1. In2MgGeAsP3 (space group Cm): HSE06 heat of formation -0.35 eV per atom
2. calcite-type iron borate, temperature: 300: Boltzmann equation in PET-OMat, on a structure that the potential relaxed and DFT didn't avg. phonon linewidth/frequency (300 K, BTE, ML potential) 0.99 %, κC/(κP + κC) at 300 K (phonon BTE, ML potential) 2.30 %, 4ph share of the total scattering rate of heat-carrying phonons at 300 K (phonon BTE with an ML potential) 4.2 %, phonon MFP at 50% of cumulative κL at 300 K from the Boltzmann transport equation with an MLIP 29.5 nm
3. Hf3GeN (space group Cmcm): r2SCAN volume 16.1 Å³ per atom
4. Tl-Bi compound TlBi2 (space group Cmmm), nonmagnetic calculation: r2SCAN+rVV10 volume 31.2 Å³ per atom